Calculated properties

We ran r2SCAN molecular dynamics on one impact of a neutral 25 eV Ar atom on mixed H/Br-terminated Si(111) obtained by exchanging 7.8 H per nm² for Br on the fully H-capped top Si atoms (0° incidence (along the normal), aimed 0.1 Å from the top Si atom, passing an Br 2.2 Å above the top at 0.10 Å and an Si at the top at 0.10 Å, slab temperature 0 K, depths from the uppermost host atom, positive into the slab) (remark: one trajectory, not a mean) and found that its kinetic energy of the projectile (at 1.2 fs) is 25.02 eV, its kinetic energy of the projectile (at 7.1 fs) is 24.98 eV, its kinetic energy of the projectile (at 13 fs) is 24.34 eV, its kinetic energy of the projectile (at 19.2 fs) is 19.48 eV, its kinetic energy of the projectile (at 26.8 fs) is 1.65 eV and its kinetic energy of the projectile (at 33.9 fs) is 2.46 eV.